Computed values

With r2SCAN on HSE06 geometries, we obtain for an osmium-for-silicon substitution (OsSi) in α-quartz SiO2 (charge +1, spin 1/2, about C2 symmetry, nucleus: Si with 4 O at 1.59 to 1.67 Å, 3.18 Å from the atom with the most spin, mean of 2 alike) (remark: the isotropic part lacks core polarization) an isotropic ²⁹Si hyperfine parameter A_iso of -0.72 MHz and an anisotropic ²⁹Si hyperfine constant b (A∥ = a + 2b) of -0.64 MHz.
Calculations on the titanium–vacancy complex (TiSi–VN) in beta-Si3N4 [P63/m, #176] (charge 0, spin 1/2, on the N site with 3 Si at a mean 1.73 Å, about Cs symmetry, nucleus: Si with 4 N at 1.70 to 1.75 Å, 2.96 Å from the atom with the most spin, mean of 2 alike) with HSE06 hybrid DFT (remark: the isotropic part lacks core polarization) yield an isotropic ²⁹Si hyperfine parameter A_iso of -14.7 MHz and an anisotropic ²⁹Si hyperfine constant b (A∥ = a + 2b) of -0.86 MHz.
With HSE06 hybrid DFT, we obtain for a vacancy (VSi) in diamond cubic Si [Fd-3m, #227] (charge +1, spin 1/2, about D2d symmetry, nucleus: Si with 4 Si at 2.35 to 2.41 Å, 2.39 Å from the atom with the most spin, mean of 4 alike) (remark: the ground state is unsure; may not be the lowest state of this charge; not fully relaxed; not the lowest state that a search found; the isotropic part lacks core polarization) an isotropic ²⁹Si hyperfine parameter A_iso of 3.68 MHz and an anisotropic ²⁹Si hyperfine constant b (A∥ = a + 2b) of 0.89 MHz.
With HSE06 hybrid DFT, we obtain for N on Si's site in zinc-blende SiGe [F-43m] (an ordered alloy, charge 0, spin 1/2, about Td symmetry, nucleus: Si with 4 Ge at 2.40 to 2.42 Å, 6.2 Å from the atom with the most spin, mean of 12 alike) (remark: the isotropic part lacks core polarization) an isotropic ²⁹Si hyperfine parameter A_iso of -12.0 MHz and an anisotropic ²⁹Si hyperfine constant b (A∥ = a + 2b) of -0.63 MHz.
Calculations on the silicon self-interstitial (Si_i) in 4H-SiC (4H polytype, charge -1, spin 1/2, about C1 symmetry, nucleus: Si with 4 C at 1.88 to 1.92 Å, 2.91 Å from the atom with the most spin) with HSE06 hybrid DFT (remark: this charge is never the stable one; the isotropic part lacks core polarization) yield an isotropic ²⁹Si hyperfine parameter A_iso of -3.37 MHz and an anisotropic ²⁹Si hyperfine constant b (A∥ = a + 2b) of -1.23 MHz.